Computed values

Task: estimate the r2SCAN with hybrid band edges result for amorphous B0.9Y0.1O1.5 on GaN (remark: a learned potential made the glass).
Answer: hole barrier 2.261 eV

Q: What does r2SCAN with HSE06 band edges give for a crystalline Ta3Zr/ZrO2 stack (remark: a learned potential made the glass; doubtful)?
A: The hole barrier is 4.191 eV.

Q: What does r2SCAN with HSE06 band edges give for a largely disordered Al3Zr/HfO2 stack (remark: a learned potential made the glass; doubtful)?
A: The hole barrier is 4.398 eV.

Q: What does r2SCAN with HSE06 band edges give for a crystalline Hf3Cd/Al2O3 stack, with 7 interfacial O atoms per nm² (remark: a learned potential made the glass; doubtful)?
A: The hole barrier is 5.001 eV.